First-principles data

- Sr2CrTaO6 [P4/mbm], magnetic ordering: ferromagnetic: GGA-PBEsol average volume per atom 12.1 Å³ per atom
- ordered GaTe0.625Se0.375 [Pm], Pm-type order, 36% pairs of dissimilar atoms: PET-OMat-S+D3(BJ) (machine-learned potential) average volume per atom 27.9 Å³ per atom
- CdZnGe2As4 [I-4], +0.8% [001] uniaxial strain: HSE average volume per atom 24.1 Å³ per atom
- Au3AgIn3Sb2 [F222]: PET-OMAD-S (machine-learned potential) average volume per atom 23.4 Å³ per atom
- Sn3Pb5O8 [I4mm]: rSCAN average volume per atom 19.4 Å³ per atom
- half-Heusler TiPtGe, (110) in-plane biaxial strain of +1.2%: PET-OMat-S (machine-learned potential) average volume per atom 18.1 Å³ per atom
- As4Te3 [R-3m]: GGA-PBEsol average volume per atom 24.9 Å³ per atom
- ZrFe5B2 [Immm]: PET-OMat-S (machine-learned potential) average volume per atom 11.1 Å³ per atom